First-principles data

crystal  symmetry  case  functional  remark  surface energy [J m-2]  experiment
rock-salt scandium nitride (110) surface  -  6.4 Å film  PET-MAD-S 1.6 (machine-learned potential)  -  2.82  -
LiZn  Pm-3m  (110) surface, 4.3 Å film  GGA-PBEsol  -  0.64  -
RuCoSi₂ (001) surface  #4  9.1 Å film  r²SCAN  doubtful: it includes the strain energy of another functional's geometry  2.17  -
thortveitite-type indium germanate (110) surface  #12  15.9 Å film  SevenNet-0 (machine-learned potential)  -  0.75  -
Y₂AlSi₂ (100) surface  #71  6.1 Å film  GGA-PBEsol  -  1.58  -
CdCoF₄ (010) surface  #65  6.9 Å film  GGA-PBEsol  -  0.42  -
β-Si3N4  P63/m  (0001) surface, 5.9 Å film  r²SCAN  doubtful: it includes the strain energy of another functional's geometry  2.89  Si3N4 (phase not stated): mean surface energy 1.8 J/m² (clean powder surface)
TiSnSe₄ (110) surface  #74  7.8 Å film  GGA-PBEsol  -  0.29  -
CaAl₂Ge₂ (112̄0) surface  #164  6.3 Å film  revPBE+D3(BJ)  doubtful: it includes the strain energy of another functional's geometry  1.22  -
GaTaC2  R3m  (11-20) surface, 3.4 Å film  PET-MAD-S 1.6 (machine-learned potential)  -  1.90  -
YScInN₃ (010) surface  #44  7.1 Å film  GGA-PBE  -  0.91  -
PtNiGeSi (100) surface  #31  5.3 Å film  GGA-PBE  doubtful: it includes the strain energy of another functional's geometry  1.43  -
Zr₂PtNi (010) surface  #38  5.1 Å film  GGA-PBEsol  -  2.02  -
Ru₃Ni (110) surface  #36  9.0 Å film  MACE-MPA-0 (machine-learned potential)  -  2.94  -
hcp yttrium (101̄1) surface  -  8.2 Å film  vdW-DF-C09  -  1.32  -
SnGeTe2  C2/m  (11-20) surface, 4.3 Å film  LDA  doubtful: it includes the strain energy of another functional's geometry  0.40  -
In₄AlP₄As (112̄0) surface  #160  4.1 Å film  GGA-PBE  doubtful: it includes the strain energy of another functional's geometry  0.46  -
WMoSi₄ (100) surface  #12  15.6 Å film  GGA-PBE  doubtful: it includes the strain energy of another functional's geometry  2.48  -
GaSb (gallium antimonide)  -  (110) facet, 6.5 Å film  GGA-PBEsol  -  0.59  -
CuSe2  Pnnm  (100) surface, 7.4 Å film  optB88-vdW  doubtful: it includes the strain energy of another functional's geometry  0.58  -
YAgSi (101̄0) surface  #189  18.0 Å film  MACE-MPA-0 (machine-learned potential)  -  1.46  -
Nb₂GeS (010) surface  #44  3.5 Å film  optB86b-vdW  doubtful: it includes the strain energy of another functional's geometry  2.13  -
B2 HfRu (110) surface  -  13.6 Å film  PET-OMat-S (machine-learned potential)  -  2.17  -
Ge₂SiC (112̄0) surface  #156  7.2 Å film  PET-OMAD-S (machine-learned potential)  -  0.81  -
ZrTiN2  P4/mmm  (110) surface, 6.7 Å film  rVV10  doubtful: it includes the strain energy of another functional's geometry  1.52  -
TaAs (tantalum arsenide)  #109  (110) facet, 4.9 Å film  GGA-PBEsol  -  1.76  -
BaZnO₂ (barium zincate)  #152  (101̄0) facet, 17.0 Å film  LDA  doubtful: it includes the strain energy of another functional's geometry  1.01  -
KCuS₂ (100) surface  #63  10.8 Å film  PET-MAD-S 1.6 (machine-learned potential)  -  0.23  -
pyrite iridium oxide (110) surface  -  6.9 Å film  GGA-PBEsol  -  2.20  -
MoCoNiCu (100) surface  #119  5.4 Å film  GGA-PBE  -  2.46  -
hexagonal gallium phosphide (112̄0) surface  -  7.6 Å film  LDA  -  0.89  GaP (F-43m): surface energy 2 J/m² (single crystal, (111) face, indentation bend fracture)
Cu₃Al₄ (100) surface  #12  8.8 Å film  PET-MAD-S 1.6 (machine-learned potential)  -  1.10  -